DFT (r2SCAN) gives Al2TiO5 (C2/m) a calculated minimum direct band gap of 3.15 eV.
derived from HSE06 and from r²SCAN's bands fitted to HSE06's (with spin-orbit coupling) gives Ga3 O8 Rh1 Zn2 (No. 166) (temperature: 300, bands: hse06, carriers: electrons, doping: 19) a calculated Eg^SOC of 3.45 eV.
DFT (r2SCAN) gives Zn2SiO4 (I-42d) an incompressibility of 149 GPa.
hybrid DFT (HSE06) predicts that NaAlSn5 (P1) has a calculated minimum direct band gap of 1.07 eV.
r²SCAN+rVV10 predicts that Be1 Li1 P1 (No. 216) has an incompressibility of 80 GPa.
r²SCAN+rVV10, from the optical spectrum gives B2 LuCu a conduction-electron plasma energy of 5.75 eV.
G0W0@r²SCAN predicts that Mg₃TeO₆ (magnesium orthotellurate) (No. 148) has an offset of the lowest direct bandgap above the fundamental bandgap in one-shot GW before excitonic corrections of 0.24 eV.
DFT (r2SCAN) predicts that Sb2 Sn3 Te2 (No. 166) has an ωp,mid/ωp,max (principal values) of 0.93, a fraction of incident solar radiation absorbed by a flat surface of 23 %, a visible light transmission (VLT) at 10 nm film thickness of 17 %, a Q_LSP (−ε′/ε″) at 350 nm of 1.46, a reflectivity R(λ = 350 nm) of 72 % and a difference in %R between polarizations (λ = 350 nm) of 1 points.
DFT (r2SCAN) gives the (101̄4) surface of Ge2 Nb9 Sb1 (No. 165) a vacuum work function of 3.78 eV.
DFT (r2SCAN) predicts that LuSnSe (P4/nmm) has an ωp,mid/ωp,max (principal values) of 1, a fraction of incident solar radiation absorbed by a flat surface of 50 %, a visible light transmission (VLT) at 10 nm film thickness of 59 %, a Q_LSP (−ε′/ε″) at 633 nm of 0.00, a reflectivity R(λ = 633 nm) of 51 % and a difference in %R between polarizations (λ = 633 nm) of 25 points.
DFT (r2SCAN) gives B6 La4 O15 (No. 15) a mean atomic volume of 10.7 Å³ per atom.
hybrid DFT (HSE06) predicts that O7 Pd3 Zn1 (No. 148) has a calculated minimum direct band gap of 2.85 eV.
r²SCAN+rVV10 gives the (0001) surface of Ba1 Ca2 P2 (No. 164) an E_surf of 0.68 J m-2.
r²SCAN+rVV10 predicts that ordered W₀.₅Mo₀.₅Se₂ (No. 187) has a mass density of 7.97 g/cm3, an energy relative to competing phases of 3 meV per atom and an energy of cohesion of 4.88 eV/atom.
r²SCAN+rVV10 gives the (001) surface of Zr3Co3CuSnBi2 (Imm2) (no spin) (remark: may be polar) an E_surf of 1.85 J m-2.
DFT (r2SCAN) predicts that CaAs2O6 (P-31m) (temperature: 300) has a largest eigenvalue of κ_lat (r2SCAN, phonon BTE, T = 300 K) of 21.70 W/(m K), a r2SCAN-BTE orientationally averaged lattice thermal conductivity at 300 K in the isotopically pure limit of 17.21 W/(m K), a r2SCAN BTE 4ph share of heat-carrying phonon scattering at T = 300 K of 3.6 %, a Λ at κ_cum/κL = 0.5 (r2SCAN phonon BTE, 300 K) of 34.5 nm, a lattice thermal conductivity κa at 300 K from r2SCAN BTE calculations of 21.70 W/(m K) and a lattice contribution to the thermal conductivity along b at 300 K (Boltzmann transport, r2SCAN meta-GGA) of 21.70 W/(m K).
r²SCAN+rVV10 gives Ba5 In4 Sb6 (No. 59) a calculated band gap Eg of 0.56 eV.
hybrid DFT (HSE06) gives ordered Sn₀.₁₂₅Ge₀.₂₅Si₀.₆₂₅ (No. 166) a calculated band gap Eg of 0.49 eV.
hybrid DFT (HSE06) predicts that Au1 Cd2 Ga1 Te4 (No. 121) has a calculated band gap Eg of 0.87 eV.
r²SCAN+rVV10 predicts that Ga2 In1 P3 (No. 119) (temperature: 300) has a κL along c at 300 K (r2SCAN-BTE) of 34.59 W/(m K).
DFT (r2SCAN) predicts that O8 Pd6 Th1 (No. 225) has an incompressibility of 154 GPa.
DFT (r2SCAN) gives the (20-3) surface of In5S7 (C2/m) an E_surf of 0.35 J m-2.
DFT (r2SCAN) predicts that Ga2 Ir1 Zn1 (No. 136) has a mean atomic volume of 17.5 Å³ per atom.
r²SCAN+rVV10 gives In2 Mo3 N6 Zn1 (No. 160) an ωp,mid/ωp,max (principal values) of 1, a fraction of incident solar radiation absorbed by a flat surface of 59 %, a visible light transmission (VLT) at 10 nm film thickness of 34 %, a Q_LSP (−ε′/ε″) at 633 nm of 0.00, a reflectivity R(λ = 633 nm) of 35 % and a difference in %R between polarizations (λ = 633 nm) of 17 points.